According to DFT (r2SCAN), TaNiP [Pnma] has a ρ of 11.76 g/cc, an energy above the convex hull of competing phases of 0 meV atom⁻¹, an atomisation energy per atom of 6.14 eV atom⁻¹ and a DOS at EF of 0.13 per eV per atom.

At the DFT (r2SCAN) level, Hf2PoO6 [P-31m] shows a magnetic moment of 0.00 μ_B/atom.